Calculations on one impact of a neutral 75 eV Ar atom on bare Si(100), with buckled dimers (p(2×2)) (incident along the normal, aimed at a point 0.1 Å from the highest Si atom, on a line that passes 0.10 Å from Si at the top and 1.82 Å from Si 1.4 Å below the top, slab at 0 K) with PBEsol on r²SCAN geometries (remark: not checked against measurements; one trajectory, not a mean) yield a lasting change in total energy on going from the undisturbed target and free incident particle to the relaxed target plus any departed particles at rest of 6.16 eV.
With r²SCAN+rVV10 on r²SCAN geometries, we obtain for one impact of a neutral 25 eV Ar atom on bare monoclinic HfO2(-111) (incident along the normal, on a line that passes 0.80 Å from O 1.2 Å below the top and 1.59 Å from Hf 1.2 Å below the top, slab at 0 K) (remark: not checked against measurements; one trajectory, not a mean) a lasting change in total energy on going from the undisturbed target and free incident particle to the relaxed target plus any departed particles at rest of 0.96 eV.